Simulation summary

1. gas-phase dissociative electron attachment e⁻ + AlHMeCl → AlMeCl + H⁻: r2SCAN-D4//ωB97X-D3(BJ) (remark: not checked against measurements) thermochemical reaction threshold ΔE(0 K) 2.72 eV
2. Cl atom elimination from CuHCl upon gas-phase electron capture to leave the CuH⁻ anion: B2GP-PLYP-D3(BJ)//ωB97X-D3(BJ) (remark: not checked against measurements) thermochemical reaction threshold ΔE(0 K) 1.52 eV